At the HSEsol level, a v_{S}^0 center in a sheet of WS2 (tungsten(IV) sulfide) (36-atom simulation cell) shows an E_vac − E_CBM of 4.17 eV. At the PBE level, Cu3InO2 (100) [P2] (4.6-Å-thick slab) shows an E_vac − E_CBM of 3.52 eV. According to PBEsol, the (11-20) surface of CuPt-ordered InAlP2 [R3m] (4.0 Å film) has an E_vac − E_CBM of 3.77 eV. According to HSE03, a 2D sheet of ordered GaTe0.5Se0.5 (remark: doubtful) has an E_vac − E_CBM of 4.15 eV. According to HSE06@PBE, ordered KCl0.5I0.5 (11-20) [R-3m] (4.5-Å-thick slab) has an E_vac − E_CBM of 1.39 eV. According to PBEsol, ordered AlP0.4As0.6 (010) [Cm] (4.0-Å-thick slab) has an E_vac − E_CBM of 3.82 eV. According to LDA, a 2D sheet of ordered GaSe0.5S0.5 [P63mc] (thickness of 4 layers) (remark: doubtful) has an E_vac − E_CBM of 3.83 eV. According to vdW-DF-C09, a 2D sheet of Bi2GeTe4 [R-3m] (thickness of 2 layers) has an E_vac − E_CBM of 4.21 eV. According to LDA, Al2As3Ga (11-20) [P3m1] (8.0-Å-thick slab) has an E_vac − E_CBM of 4.37 eV. At the rVV10 level, the (001) surface of SnGe [Pmma] (6.3 Å film, hydrogen-capped) shows an E_vac − E_CBM of 4.72 eV. According to r2SCAN, a film with its surfaces parallel to the (001) planes of NaCl (common salt) (thickness ≈ 14 Å, K substituted for the outermost Na) has an E_vac − E_CBM of 0.37 eV. According to PBE, the (100) surface of Sc2InN3 [C2/m] (6.8 Å film) has an E_vac − E_CBM of 3.17 eV.